WC run on NbY₃O₇ [C222₁], V_Nb×, 44-atom supercell finished: total spin magnetic moment of the cell = 5 Bohr magnetons, largest single-site spin moment (m_max) = 0.861 Bohr magnetons